[r2SCAN] GdPtGe [Pnma]: Gd-5d N(EF) per eV per Gd atom = 0.48, Gd-4f N(EF) per eV per Gd atom = 0.040, Pt-5d N(EF) per eV per Pt atom = 0.26, Ge-4s N(EF) per eV per Ge atom = 0.030, Ge-4p N(EF) per eV per Ge atom = 0.41